Simulation summary

With DFT-HSE06, we obtain for polar o-HfO2 with 9.38% of the cations replaced by Cd and 4.69% of the O sites left vacant as compensation (unstressed, one Hf29Cd3O61 special quasi-random structure, single-domain, long axis labelled 1, positive 3 along the polarization relative to the fluorite parent phase) (remark: not checked against measurements) an elastic constant C11 of 333 GPa, an elastic constant C22 of 372 GPa, an elastic constant C33 of 375 GPa, an elastic constant C23 of 130 GPa, an elastic constant C13 of 113 GPa and an elastic constant C12 of 138 GPa.
With DFT-r2SCAN, we obtain for polar orthorhombic (Pca21) HfO2 with Sn on 6.25% of the cation sites ((111) film at -2% biaxial strain, one quasi-random Hf30Sn2O64 cell, single domain, axis 1 the long one and 3 along the polarization as counted from fluorite) (remark: not checked against measurements) an elastic constant C11 of 429 GPa, an elastic constant C22 of 430 GPa, an elastic constant C33 of 414 GPa, an elastic constant C23 of 143 GPa, an elastic constant C13 of 129 GPa and an elastic constant C12 of 174 GPa.
Calculations on Lu-substituted wurtzite GaN (8.33% cation-site substitution) ((0001) monodomain film, in-plane biaxial strain +3%, a single quasi-random Ga44Lu4N48 configuration) with DFT-r2SCAN (remark: not checked against measurements) yield an elastic constant C11 of 282 GPa, an elastic constant C12 of 94 GPa, an elastic constant C13 of 92 GPa, an elastic constant C33 of 287 GPa and an elastic constant C44 of 95 GPa.
With DFT-HSE06, we obtain for polar orthorhombic (Pca21) ZrO2 with La on 6.25% of the cation sites and H on 3.12% of the anion sites (stress-free, one quasi-random Zr30La2O62H2 cell, single domain, axis 1 the long one and 3 along the polarization as counted from fluorite) (remark: not checked against measurements) an elastic constant C11 of 318 GPa, an elastic constant C22 of 376 GPa, an elastic constant C33 of 369 GPa, an elastic constant C23 of 126 GPa, an elastic constant C13 of 93 GPa and an elastic constant C12 of 125 GPa.
Calculations on the polar Pca2₁ phase of HfO2 with 6.25 cat.% Si (Hf30Si2O64 SQS (one configuration), (111) film, in-plane strain 0% biaxial, single domain, long axis labelled 1, polarization axis labelled 3 with its sense taken from the fluorite parent) with DFT (LDA) (remark: not checked against measurements) yield an elastic constant C11 of 348 GPa, an elastic constant C22 of 392 GPa, an elastic constant C33 of 394 GPa, an elastic constant C23 of 144 GPa, an elastic constant C13 of 113 GPa and an elastic constant C12 of 142 GPa.
With DFT (LDA), we obtain for Sb-substituted wurtzite AlN (8.33% cation-site substitution) (zero stress, single Al44Sb4N48 SQS, monodomain state) (remark: not checked against measurements) an elastic constant C11 of 344 GPa, an elastic constant C12 of 140 GPa, an elastic constant C13 of 105 GPa, an elastic constant C33 of 341 GPa and an elastic constant C44 of 89 GPa.
Calculations on polar o-Hf0.5Zr0.5O2 with 6.25% of the cations replaced by Sb and 1.56% of the O sites left vacant as compensation (unstressed, one Hf15Zr15Sb2O63 special quasi-random structure, single-domain, long axis labelled 1, positive 3 along the polarization relative to the fluorite parent phase) with r²SCAN+rVV10 (remark: not checked against measurements) yield an elastic constant C11 of 360 GPa, an elastic constant C22 of 364 GPa, an elastic constant C33 of 359 GPa, an elastic constant C23 of 119 GPa, an elastic constant C13 of 109 GPa and an elastic constant C12 of 143 GPa.
With DFT-HSE06, we obtain for Lu-substituted wurtzite GaN (16.7% cation-site substitution) (zero stress, single Ga40Lu8N48 SQS, monodomain state) (remark: not checked against measurements) an elastic constant C11 of 304 GPa, an elastic constant C12 of 132 GPa, an elastic constant C13 of 113 GPa, an elastic constant C33 of 294 GPa and an elastic constant C44 of 84 GPa.
With DFT (LDA), we obtain for wurtzite GaN with B on 12.5% of the cation sites (stress-free, one quasi-random Ga42B6N48 cell, single domain) (remark: not checked against measurements) an elastic constant C11 of 396 GPa, an elastic constant C12 of 144 GPa, an elastic constant C13 of 108 GPa, an elastic constant C33 of 433 GPa and an elastic constant C44 of 107 GPa.
Calculations on polar orthorhombic (Pca21) ZrO2 with Al on 3.12% of the cation sites and F on 1.56% of the anion sites (stress-free, one quasi-random Zr31AlO63F cell, single domain, axis 1 the long one and 3 along the polarization as counted from fluorite) with DFT-PBEsol (remark: not checked against measurements) yield an elastic constant C11 of 342 GPa, an elastic constant C22 of 369 GPa, an elastic constant C33 of 363 GPa, an elastic constant C23 of 125 GPa, an elastic constant C13 of 104 GPa and an elastic constant C12 of 135 GPa.
Calculations on wurtzite Al0.75Sc0.25N alloyed with Zn and Si at 2.08% and 2.08% of the cation sites, respectively (zero stress, single Al34Sc12SiZnN48 SQS, monodomain state) with DFT-HSE06 (remark: not checked against measurements) yield an elastic constant C11 of 331 GPa, an elastic constant C12 of 146 GPa, an elastic constant C13 of 129 GPa, an elastic constant C33 of 254 GPa and an elastic constant C44 of 105 GPa.
With DFT-HSE06, we obtain for wurtzite GaN alloyed with Li and Zr at 4.17% and 8.33% of the cation sites, respectively (zero stress, single Ga42Zr4Li2N48 SQS, monodomain state) (remark: not checked against measurements) an elastic constant C11 of 320 GPa, an elastic constant C12 of 127 GPa, an elastic constant C13 of 103 GPa, an elastic constant C33 of 328 GPa and an elastic constant C44 of 88 GPa.